Computed values

BaPbN2C2S2Cl2 (Pm) / LAK (remark: doubtful: it includes the strain energy of another functional's geometry) / mixing energy relative to BaNCSCl and PbNCSCl in the P21/m structure 8.142 meV/atom